According to LAK ΔSCF on r2SCAN geometries, a hydroxyl's O at interstitial H (charge +1) in amorphous indium gallium zinc oxide with an atomic ratio of In:Ga:Zn = 1:1:4 (remark: a learned potential made the glass; some sites include a lasting rearrangement of the glass) has a 1-standard-deviation spread of the O 1s XPS chemical shift over 15 sites of 0.49 eV. At the r2SCAN ΔSCF on r2SCAN+rVV10 geometries level, an F atom (in a molecule with no bond to the surface; bonded to Cl; F-Cl 1.69 Å) of intact adsorbed ClF3 on Ir(111), with a quarter layer of O in fcc hollows (2×2) (coverage 0.98 per nm²) (remark: its lab check passed, but had no case like this; partly dissociated, with a bond stretched by over 18%; at best metastable, as a reacted form is lower; a charge-transfer final state, so the main line may lie higher) shows a F 1s binding energy (referenced to the Fermi level, calibrated to one measured line) of 683.07 eV. At the r2SCAN level, a Ga atom (bonded to 5 O; 3.10 Å from the defect) at interstitial H (charge +1; as a hydroxyl; nearest metals Zn at 2.3 Å, Zn at 2.3 Å, Zn at 2.5 Å, In at 2.6 Å and Ga at 2.9 Å) in amorphous InGaZnO4 (remark: such values missed their lab check; a learned potential made the glass; the sign means little, as η is near 1) shows a C_Q(⁷¹Ga) of -10.8 MHz and an asymmetry η<sub>Q</sub> of the quadrupole coupling tensor of 0.92. At the RPBE//rev-vdW-DF2 level, the reaction Ni(CH2CHCH2)* → Ni(CH2CHCH)* + H* on Ni/Si-terminated NiSi(111) (remark: the barrier may be too low, as DFT didn't follow the whole path) shows a reaction barrier measured from the adsorbed reactant of 1.38 eV. At the r2SCAN + spin-orbit coupling + Boltzmann transport with a constant relaxation time level, hexagonal intermetallic LuPtSn (P-62m) (r2SCAN structure) (remark: the same calculation in r2SCAN missed its lab check on Hall coefficients for a constant mean free path; so anisotropic that a polycrystal's value can lie far from the mean) shows a weak-field ordinary Hall coefficient at 295 K with the magnetic field along the a axis of 4.64 ×10⁻¹⁰ m³/C, an ordinary weak-field Hall coefficient at 295 K with the field along the c axis (negative for electron-like carriers) of 37.6 ×10⁻¹⁰ m³/C and an orientationally averaged weak-field ordinary Hall coefficient at 295 K of 15.6 ×10⁻¹⁰ m³/C. According to RPBE//rev-vdW-DF2, the TiI3 adsorbate on the Si termination of TiSi(210) (axis convention b < c < a) (remark: the same calculation in rev-vdW-DF2 missed its lab check on binding energies) has an adsorption free energy in the harmonic approximation at 200 °C and 10 Pa of -0.65 eV, an adsorption free energy in the harmonic approximation at 300 °C and 10 Pa of -0.36 eV and an adsorption free energy in the harmonic approximation at 400 °C and 10 Pa of -0.07 eV. At the rev-vdW-DF2 level, an ordered monolayer of the amine C10H6F17N (R-NH2 → RNH2*, R = 1H,1H,2H,2H-perfluorodecyl) on bare monoclinic HfO2(001) (2.53 molecules per nm², 2 per cell) (remark: this kind of calculation missed its lab check; includes a rearrangement of the surface) shows a monolayer thickness d between the uppermost atoms of the uncoated substrate and of the molecules, neglecting H of 10.8 Å. At the r2SCAN+rVV10 level, ZrO<sub>2</sub> in the polar orthorhombic Pca2_1 structure with Mo replacing 12.5% of the cations and 6.25% of the cation sites left empty for charge compensation (stress-free, one quasi-random Zr26Mo4O64 cell, single domain, axis 1 the long one and 3 along the polarization as counted from fluorite) (remark: not checked against measurements) shows a second-order elastic constant C11 of 227 GPa, a second-order elastic constant C22 of 300 GPa, a second-order elastic constant C33 of 316 GPa, a second-order elastic constant C23 of 104 GPa, a second-order elastic constant C13 of 70 GPa and a second-order elastic constant C12 of 93 GPa. At the harmonic transition-state theory on optB88-vdW//rev-vdW-DF2 level, SiHCH3* ⟶ SiCH3* + H* at the Si-terminated (011) facet of PtSi (lattice constants b < a < c) (remark: the same calculation in rev-vdW-DF2 missed its lab check on barriers) shows a lg(k<sub>fwd</sub>/s⁻¹) at 200 °C of 8.5, a lg(k<sub>fwd</sub>/s⁻¹) at 300 °C of 9.3, a lg(k<sub>fwd</sub>/s⁻¹) at 400 °C of 9.8 and a 300 °C reverse rate constant per site at unit coverages, log10(k/s⁻¹) of 5.5. According to transition-state theory on ωB97M-V//r2SCAN+rVV10, Mo(CO)6 adsorbed on β-Si<sub>3</sub>N<sub>4</sub>(0001) with surface group densities of 6.0 nm⁻² (OH) and 6.0 nm⁻² (NH) (1.50 nm² cell) (remark: not checked against measurements; the slab has a lower form) has an activation energy of non-dissociative desorption at 250 °C (Arrhenius) of 0.58 eV, a log10 of the molecular desorption rate constant in s⁻¹ at 150 °C of 10.1, a log10 of the molecular desorption rate constant in s⁻¹ at 250 °C of 11.5, a log10 of the molecular desorption rate constant in s⁻¹ at 350 °C of 12.4 and a log10 of the molecular desorption rate constant in s⁻¹ at 450 °C of 13.0. According to HSE06, an Al atom (bonded to 2 N at 1.79 to 1.85 Å and 3 O at 1.82 to 1.99 Å; 1.3 Å into the amorphous Al2O3 from the interface) in a stack of amorphous Al2O3 on amorphous Si3N4 (remark: one small model of the interface) has a ground-state intrinsic atomic orbital (IAO) charge on the aluminum atom of 1.19 e. At the transition-state theory on optB88-vdW//r2SCAN+rVV10 level, the reaction MoO2Cl2 → MoOCl2* + O* at a full inhibitor layer of butylphosphonic acid (bound by BuPO3H2 → PC4H10O3* + ½ H2; 5.9 per nm²) on clean (110) facet of Mo (1.54 nm² cell, gas at 10 Pa) (remark: not checked against measurements; a structure isn't fully relaxed; from a constrained structure, not a true saddle; its electronic state is in doubt; the adsorbed precursor is ionized, so this holds only at about one per cell; the inhibitors move aside, over an unknown barrier; with estimated vibrations) shows a log10 of the rate constant from the adsorbed state in s⁻¹ at 400 °C of -30.9. At the r2SCAN+rVV10 level, Si<sub>2</sub>H<sub>6</sub> on TiN(111) terminated by a complete O layer in the following N positions, with H on one third of the O (coverage 1.08 per nm², intact) (remark: an idealized termination) shows a minimum non-bonding H···H separation, adsorbate to surface of 1.99 Å, a maximum change in Si–Si bond length upon adsorption of 0.007 Å and a largest-magnitude change in Si-H bond length on adsorption (signed) of 0.003 Å. At the LAK + defect scattering theory level, off-center Cl on Hf's site in HfSi (Pnma) (remark: not checked against measurements; only the initial slope, as a whole at.% may add far less; spin-orbit coupling would change it) shows an average residual resistivity per at.% over crystal directions, dilute limit of 84.7 μΩ cm per at.%. At the transition-state theory on HSE06-D3(BJ)//r2SCAN+rVV10 level, the reaction Mo(CO)6 → Mo(CO)5* + CO at a full inhibitor layer of (dimethylamino)dimethyl(octyl)silane (bound by SiMe2(nOct)(NMe2) + H* → SiC10H23* + C2H7N; 2.7 per nm²), less one molecule per cell, on amorphous Al2O3 with 7.2 OH per nm² (1.11 nm² cell, gas at 10 Pa) (remark: not checked against measurements; an unconfirmed saddle; one patch of a glass that a learned potential made; the slab has a lower form; with estimated vibrations) shows an Arrhenius parameter E<sub>a</sub> for the rate constant from the adsorbed state at 250 °C of 1.87 eV, a log10 of the rate constant from the adsorbed state in s⁻¹ at 250 °C of -5.8, a common logarithm of the rate coefficient for the reverse process (per second) at 250 °C of 6.6 and a log10 γ (γ = reaction probability per collision) at 250 °C of -17.3. According to ωB97M-V//PBE0-D3(BJ), the gas-phase reaction Mo(CO)5(N2) → Mo(CO)4(N2) + CO (remark: this method missed its lab check) has a bond dissociation enthalpy at 298 K of 149.9 kJ/mol, a reaction free energy at 298 K and 1 bar of 101 kJ/mol, a reaction free energy at 500 K and 1 bar of 67 kJ/mol and a reaction free energy at 700 K and 1 bar of 32 kJ/mol.